trigonal indium gallium aluminum antimonide InGa2Al3Sb6 [P31m] by PET-MAD-S 1.6 (machine-learned potential) => G_VRH 26.93 GPa, E_Hill 68.32 GPa, C11 89.47 GPa, C12 34.27 GPa, C13 23.12 GPa, C33 102.1 GPa